Computed values

Crystal; Space group; Functional; Electron effective mass m* [m₀]
AgGaSTe; Cc; r²SCAN; 0.12